DFT results

Q: What does PBEsol give for a film with its surfaces parallel to the (110) planes of K2NiO2 (approximately 11 Å thick, with Co on the outermost Ni sites)?
A: The mean nearest-neighbor separation is 2.080 Å, the z_max − z_min of the atomic positions is 8.514 Å and the substituent–host NN distance in the slab is 1.706 Å.